First-principles data

compound, space group, system, functional, remark, result
A-La2O3, -, "nitrogen substitutional on oxygen (N_O), total magnetic moment 0 μB for q = +1 and 1 μB for q = 0, metastable configuration at q = +1", HSE06 hybrid DFT, one charge is never the lowest (negative U); a lower electronic state was found; the host also self-traps holes; such energies were too low in their lab check, "vertical valence-band-to-defect transition energy, initial charge +1 0.87 eV"
monoclinic ZrO2, P21/c, "silver substitutional on zirconium (Ag_Zr), total magnetic moment 1 μB for q = +2 and 0 μB for q = +1, metastable configuration at q = +1", r2SCAN meta-GGA, the same atoms are lower as another defect; one charge would lose its carrier to a band; the host also self-traps holes; such energies were too low in their lab check, "vertical valence-band-to-defect transition energy, initial charge +2 0.59 eV"
cubic Y2O3, -, "aluminum substitutional on yttrium (Al_Y), 6-fold O-coordinated Y site, mean distance 2.28 Å, total magnetic moment 0 μB for q = 0 and 1 μB for q = -1", DD-r2SCAN, such values missed their lab check, Franck-Condon photoionization energy for electron release from charge -1 2.13 eV
β-Ga2O3, -, "defect pair of a sulfur substitutional on oxygen and a vacancy on the gallium sublattice (S_O–V_Ga), 4 O around the Ga site (mean 1.84 Å) and 3 Ga around the O site (mean 1.91 Å), M = 0 μ_B for charge -1, 1 μ_B for charge -2, charge -1 in its metastable form", HISS, the same atoms are lower as another defect; a lower electronic state was found; one charge is never the lowest (negative U); such values missed their lab check, Franck-Condon photoionization energy for electron release from charge -2 4.79 eV
c-In2O3, -, "iridium substitutional on indium (Ir_In), 6-fold O-coordinated In site, mean distance 2.18 Å, total magnetic moment 3 μB for q = +3 and 2 μB for q = +2", HSE06 hybrid DFT, the host also self-traps holes; such energies were too low in their lab check, "vertical valence-band-to-defect transition energy, initial charge +3 1.04 eV"
monoclinic HfO2, P21/c, "defect pair of a barium substitutional on hafnium and a fluorine substitutional on oxygen (Ba_Hf–F_O), 3-fold Hf-coordinated O site, mean distance 2.08 Å, total magnetic moment 1 μB for q = 0 and 0 μB for q = -1", r2SCAN meta-GGA, one charge is never the lowest (negative U); the host also self-traps holes; such energies were too low in their lab check, "vertical valence-band-to-defect transition energy, initial charge 0 2.16 eV"
beta-Si3N4, P63/m, "O on N's site next to interstitial H, on the N site with 3 Si neighbours at a mean 1.74 Å, net spin 1 μB at charge -1 and 0 μB at charge -2, in a metastable form at charge -1", HSE06 hybrid DFT, one charge is never the lowest (negative U); it has rearranged away from the named sites; the pair isn't bound at some charges; such energies were too low in their lab check, Franck-Condon photoionization energy for electron release from charge -2 3.65 eV; vertical emission energy for radiative hole capture at charge state -2 2.11 eV
3C-SiC, F-43m, "copper substitutional on silicon (Cu_Si), total magnetization (μB): 2 for q = -1, 1 for q = -2", r2SCAN meta-GGA, the spin is unsure; such energies were too low in their lab check, Franck-Condon photoionization energy for electron release from charge -2 0.28 eV; vertical emission energy for radiative hole capture at charge state -2 1.44 eV
alpha-BeO, -, "boron substitutional on beryllium (B_Be), total magnetization (μB): 0 for q = +1, 1 for q = 0", HISS, one charge is never the lowest (negative U); such values missed their lab check, Franck-Condon photoionization energy for electron release from charge 0 5.99 eV; vertical emission energy for radiative hole capture at charge state 0 4.86 eV
InGaZnO4, P2/m, "defect pair of a lithium substitutional on zinc and a nitrogen substitutional on oxygen (Li_Zn–N_O), ordered cation arrangement, at the O site with 2 Ga and 2 Zn nearest neighbours, mean distance 1.99 Å, net magnetization 1 μB in charge state +3 and 2 μB in charge state +2, metastable structure in charge state +2", r2SCAN meta-GGA, one charge is never the lowest (negative U); such energies were too low in their lab check, Franck-Condon photoionization energy for electron release from charge +2 1.65 eV; vertical emission energy for radiative hole capture at charge state +2 0.14 eV
anatase TiO2, I41/amd, "N on O's site, net spin 0 μB at charge +5 and 1 μB at charge +4", HSE06 hybrid DFT, it has rearranged away from the named sites; one charge is never the lowest (negative U); such energies were too low in their lab check, Franck-Condon photoionization energy for electron release from charge +4 2.92 eV
GaN, -, "defect pair of a lithium substitutional on gallium and the fluorine interstitial (Li_Ga–F_i), total magnetization (μB): 0 for q = -1, 1 for q = -2", r2SCAN meta-GGA, a lower electronic state was found; such energies were too low in their lab check, Franck-Condon photoionization energy for electron release from charge -2 2.30 eV; vertical emission energy for radiative hole capture at charge state -2 0.07 eV
Si, -, "defect pair of substitutional gold and substitutional gallium (Au_Si–Ga_Si), total magnetization (μB): 1 for q = -1, 0 for q = -2", DD-r2SCAN, such values missed their lab check, Franck-Condon photoionization energy for electron release from charge -2 0.18 eV; vertical emission energy for radiative hole capture at charge state -2 0.97 eV
α-quartz SiO2, P3221, "boron interstitial (B_i), total magnetic moment 0 μB for q = +1 and 1 μB for q = 0, metastable configuration at q = 0", DD-r2SCAN, one charge is never the lowest (negative U); such values missed their lab check, Franck-Condon photoionization energy for electron release from charge 0 4.01 eV; vertical emission energy for radiative hole capture at charge state 0 6.57 eV
ZnO, -, "iridium substitutional on zinc (Ir_Zn), total magnetization (μB): 2 for q = +1, 3 for q = 0", HISS, a lower electronic state was found; such values missed their lab check, Franck-Condon photoionization energy for electron release from charge 0 2.39 eV; vertical emission energy for radiative hole capture at charge state 0 1.07 eV